compound	symmetry	case	theory	remark	result
Al3B3Sb4As2	P3m1	-1.6% (0001) biaxial strain	GGA-PBEsol	-	calculated band gap 0.00 eV
Nb2W2CN2	P1	-	r2SCAN meta-GGA	-	density of states within about 0.4 eV of the Fermi energy 0.313 states/eV per atom; ΔE vs. Imm2 order -17.78 meV per atom
LaLi3Al2	P6/mmm	+1% uniaxial strain along [11-20]	sX-LDA	doubtful: the cells may differ in a second way, such as a distortion that only some of them made, so their differences needn't come from the stated change	density of states within about 0.2 eV of the Fermi energy 0.599 states/eV per atom
double perovskite Ba2MgWO6	-	-	DD-RSH-CAM	-	calculated band gap 5.32 eV
FePt2Ni3	Pmmm	at a pressure of 4 GPa	r2SCAN meta-GGA	-	power reflection coefficient at 589 nm 68.48 %; n(589 nm) 2.712; extinction coefficient at 589 nm 4.543; n(193 nm) 1.220; extinction coefficient at 193 nm 1.642
GdCuSi	P6_3/mmc	ε_biax = -4.5% in the (10-10) plane, all other strains zero	GGA-PBEsol	-	mean nearest-neighbor separation 2.507 Å; shortest Cu–neighbor distance in the first coordination shell 2.305 Å; maximum first-shell bond length around copper 2.357 Å
Hf4Cr2IrRh	P4/mmm	-	GGA-PBEsol	-	formation energy from the elements -0.45 eV per atom
C4H3Cl2NS	P2_1/c	-	r2SCAN+D3(BJ)	-	minimum optical phonon frequency ω_min at the Γ point (imaginary modes negative) 17.83 cm^-1